DFT results

orthorhombic BiScO4 (Cmmm), (010) surface; r2SCAN meta-GGA; surface formation energy: 0.70 J m⁻²
triclinic PtICl (P-1), (101) surface; r2SCAN meta-GGA; surface formation energy: 0.05 J m⁻²
tetragonal Tl2PdBr4 (P4/mmm), (201) surface; r2SCAN+rVV10; surface formation energy: 0.23 J m⁻²
orthorhombic Gd3Pt (Pnma), (021) surface; r2SCAN meta-GGA; surface formation energy: 1.01 J m⁻²